Task: estimate the r²SCAN result for the (110) surface of Fe4Co3PtNi2 (P4mm) (4.0 Å film).
Answer: density of states within about 0.2 eV of the Fermi level 0.471 states/eV per atom, spin polarisation near the Fermi level -43.81 % and largest spin moment on one atom 3.270 μB

Q: What does r2SCAN+SOC give for the (110) face of Hf2Pd3Ag intermetallic (P4mm) (9.7 Å film)?
A: The density of states within about 0.2 eV of the Fermi level is 0.581 states/eV per atom.

Q: What does WC give for the (001) face of MnSbTe (P2_1/c) (5.9 Å film)?
A: The density of states within about 0.2 eV of the Fermi level is 0.469 states/eV per atom, the spin polarisation near the Fermi level is 8.24 % and the largest spin moment on one atom is 2.893 μB.

Task: estimate the r²SCAN result for the (110) face of Y3NbRu4 intermetallic (P4/mmm) (9.3 Å film).
Answer: density of states within about 0.2 eV of the Fermi level 0.778 states/eV per atom

Task: estimate the HSE result for the (001) surface of ScCr2Te4 (C2/m) (12.2 Å film).
Answer: density of states within about 0.2 eV of the Fermi level 0.214 states/eV per atom, spin polarisation near the Fermi level 99.43 % and largest spin moment on one atom 3.806 μB

Task: estimate the GGA-PBEsol result for the palladium zinc silicide Pd6ZnSi (I4/mmm).
Answer: density of states within about 0.2 eV of the Fermi level 0.450 states/eV per atom, shear modulus (Hill average) 53.99 GPa, Young's modulus (Hill average) 148.2 GPa, elastic constant C11 257.7 GPa, elastic constant C12 137.0 GPa and elastic constant C13 180.7 GPa

Q: What does BLYP+U+SOC give for the (100) surface of DyAu2Al2 (P4/nmm) (4.3 Å film)?
A: The density of states within about 0.2 eV of the Fermi level is 1.031 states/eV per atom, the largest spin moment on one atom is 4.949 μB and the largest orbital moment on one atom, in size is 1.857 μB.

Q: What does HSE give for the (100) face of Zr2Co2Al intermetallic (P4/mbm) (13.7 Å film)?
A: The density of states within about 0.2 eV of the Fermi level is 0.481 states/eV per atom.

Task: estimate the rMS-RPBEl result for the (110) face of VCr2Mn intermetallic (F-43m) (8.0 Å film) (remark: doubtful: the run may have ended in a false, metastable or unconverged electronic or spin state).
Answer: density of states within about 0.2 eV of the Fermi level 0.797 states/eV per atom, spin polarisation near the Fermi level 8.73 % and largest spin moment on one atom 3.693 μB

Task: estimate the DFT-LDA result for the (100) face of vanadium tungsten silicide V2WSi2 (P4/mbm) (12.9 Å film).
Answer: density of states within about 0.2 eV of the Fermi level 0.755 states/eV per atom

Task: estimate the r2SCAN-L result for VW3N4 (Imm2).
Answer: density of states within about 0.2 eV of the Fermi level 0.528 states/eV per atom

Q: What does GGA-PBEsol give for the (100) face of lanthanum bismuth telluride La3Bi2Te (Immm) (9.2 Å film)?
A: The density of states within about 0.2 eV of the Fermi level is 0.572 states/eV per atom.

Q: What does GGA-PBEsol give for the hafnium selenide Hf3Se4 (C2/m)?
A: The density of states within about 0.2 eV of the Fermi level is 0.486 states/eV per atom, the shear modulus (Hill average) is 43.42 GPa, the Young's modulus (Hill average) is 112.0 GPa, the Poisson's ratio (Hill average) is 0.289, the longitudinal speed of sound in a polycrystal is 3.921 km/s and the transverse speed of sound in a polycrystal is 2.134 km/s.

Task: estimate the HSE result for the (10-10) surface of Hf3PdNi2Al3 (P-62m) (6.0 Å film).
Answer: density of states within about 0.2 eV of the Fermi level 0.640 states/eV per atom

Task: estimate the GGA-PBEsol result for the (100) face of Ta5Co intermetallic (C2/m) (4.8 Å film).
Answer: density of states within about 0.2 eV of the Fermi level 1.040 states/eV per atom, spin polarisation near the Fermi level 16.48 % and largest spin moment on one atom 1.016 μB

Task: estimate the GGA-PBEsol result for the (100) face of Sc2La2Sb2P (I4/mmm) (7.2 Å film).
Answer: density of states within about 0.2 eV of the Fermi level 1.225 states/eV per atom

Task: estimate the r²SCAN result for a (001)-oriented slab of scandium niobium germanide ScNbGe (about 7 Å thick (on the ordered crystal's own axes)).
Answer: density of states within about 0.2 eV of the Fermi level 0.837 states/eV per atom

Q: What does r²SCAN give for the (110) face of SrNiIn4 intermetallic (Cmcm) (12.9 Å film)?
A: The density of states within about 0.2 eV of the Fermi level is 0.421 states/eV per atom.

Q: What does r2SCAN+D3(BJ) give for the (110) surface of ZrAuGa (Pnma) (6.9 Å film)?
A: The density of states within about 0.2 eV of the Fermi level is 0.569 states/eV per atom.

Q: What does HSE give for the (001) face of Pd6Al5 intermetallic (Immm) (12.9 Å film)?
A: The density of states within about 0.2 eV of the Fermi level is 0.308 states/eV per atom.

Task: estimate the r²SCAN result for the (100) face of Ca3Cu4Ga4 intermetallic (I-43m) (11.2 Å film).
Answer: density of states within about 0.2 eV of the Fermi level 0.628 states/eV per atom

Q: What does r²SCAN give for the (100) face of Ti4Mo intermetallic (I4/m) (7.2 Å film)?
A: The density of states within about 0.2 eV of the Fermi level is 1.371 states/eV per atom.

Q: What does DFT-LDA give for Sb2CrS6 (C2/m)?
A: The density of states within about 0.2 eV of the Fermi level is 0.336 states/eV per atom, the spin polarisation near the Fermi level is -32.84 % and the largest spin moment on one atom is 2.478 μB.

Q: What does r²SCAN give for the (101) face of titanium gallium antimonide Ti5GaSb2 (I4/mcm) (11.5 Å film)?
A: The density of states within about 0.2 eV of the Fermi level is 0.954 states/eV per atom.